First-principles data

| Compound | Symmetry | Case | Theory | Remark | Enthalpy of formation [eV atom⁻¹] | experiment |
|---|---|---|---|---|---|---|
| wurtzite AlN | P63mc | - | DFT-PBEsol | doubtful: it includes the strain energy of another functional's geometry | -1.53 | formation enthalpy = -318 kJ/mol (hexagonal, 298 K) |
| Ba2ZrTiO6 | Fm-3m | - | DFT-PBE | - | -3.18 | - |
| Ta3W4Mo | Pmm2, No. 25 | - | DFT-PBEsol | - | 0.08 | - |
| BaSrTiSnO6 | Pmmm, No. 47 | - | TPSS | doubtful: it includes the strain energy of another functional's geometry | -2.74 | - |
| Pd5Au3 | I4/mmm, No. 139 | - | DFT-PBEsol | - | -0.07 | - |
| HfGeO4 | C2/m, No. 12 | - | DFT-r2SCAN | doubtful: it includes the strain energy of another functional's geometry | -2.70 | - |
| FeB-type HfSi | Pnma, No. 62 | - | DFT-PBEsol | - | -0.90 | formation enthalpy = -142.26 kJ/mol |
| Ru2Si | Pnma | - | DFT-PBEsol | - | -0.43 | - |
| Hf2Sn2S3Te3Se2 | Pm, No. 6 | - | PBE+D3(BJ) | - | -0.73 | - |
| NbMoIr2Si2 | Pmc21, No. 26 | - | RPBE | doubtful: it includes the strain energy of another functional's geometry | -0.64 | - |
| ordered Zr0.5Ti0.5N | Pmmn, No. 59 | - | DFT-PBEsol | - | -1.91 | - |
| BiSbS3 | Pnma, No. 62 | nanosheet, 1-layer-thick film | PBE+D3(BJ) | - | -0.30 | - |